| Crystal | Space group | Functional | Enthalpy of formation [eV per atom] |
|---|---|---|---|
| Ba$_2$MgRh$_4$Sn$_3$ | P$\bar{4}$m2 | DFT (r2SCAN) | -0.61 |
| Rb2ZnGe2O6 | C2221 | DFT (r2SCAN) | -1.90 |
| MnFeF$_4$ | P2$_1$/c | r2SCAN+U | -2.74 |
| CaMn$_3$O(PO$_4$)$_3$ | P2$_1$/m | r2SCAN+U | -2.51 |
| ZrVTe$_4$ | C2/m | r2SCAN+rVV10 | -0.72 |
| P₅UY₄ | Immm | DFT (r2SCAN) | -1.77 |
| YScMg4 | F-43m | DFT (r2SCAN) | -0.05 |
| CaPd3Sn2 | C2/m | DFT (r2SCAN) | -0.67 |
| NaTl$_2$PuCl$_6$ | P2$_1$/c | r2SCAN+U | -1.89 |
| AgMnV$_2$O$_7$ | C2 | r2SCAN+U | -1.99 |
| K$_5$CuAs$_2$ | R$\bar{3}$m | r2SCAN+rVV10 | -0.46 |
| TlAg$_2$HgF$_8$ | F222 | DFT (r2SCAN) | -1.60 |
| NaNp$_2$F$_8$ | C2/m | r2SCAN+U | -3.88 |
| Na$_6$OBr$_4$ | R$\bar{3}$c | DFT (r2SCAN) | -1.66 |
| Tl$_2$RhNp$_3$O$_{12}$ | P1 | DFT (r2SCAN) | -2.26 |
| ZnSnP$_4$O$_{12}$ | C2/c | DFT (r2SCAN) | -2.11 |
| Cs$_2$NiMnS$_4$ | Fddd | r2SCAN+rVV10 | -1.02 |
| Ca$_5$Ga$_2$Sb | I4/mcm | DFT (r2SCAN) | -0.69 |
| Cs$_4$Ag$_3$NpBr$_{12}$ | Im$\bar{3}$m | r2SCAN+U | -1.42 |
| Ac$_2$H$_5$ | I4$_1$/amd | DFT (r2SCAN) | -0.68 |
| YGaO3 | R-3c | DFT (r2SCAN) | -2.94 |
| Rb$_2$PaPu$_2$S$_6$ | C2/m | r2SCAN+rVV10 | -1.94 |
| C$_8$H$_6$Br$_2$CuN$_2$ | C2/m | r2SCAN+rVV10 | -0.06 |
| TlCdAsCl$_6$ | P312 | r2SCAN+rVV10 | -1.09 |
| Ag$_3$PuCl$_2$F$_6$ | P$\bar{1}$ | DFT (r2SCAN) | -2.11 |
| Bi$_{24}$B$_2$O$_{39}$ | P1 | DFT (r2SCAN) | -1.36 |
| C$_7$H$_5$ONS | P2$_1$ | r2SCAN+rVV10 | -0.10 |
| La$_3$Cu$_2$Ag$_4$ | C2/m | DFT (r2SCAN) | -0.24 |
| Li$_2$InBr$_3$ | P$\bar{4}$m2 | r2SCAN+rVV10 | -1.36 |
| Pd$_6$AuSb | P4/mmm | DFT (r2SCAN) | -0.25 |
| KEuFe$_4$P$_4$ | P4/mmm | DFT (r2SCAN) | -0.65 |
| SrGeSeO$_6$ | P312 | DFT (r2SCAN) | -1.73 |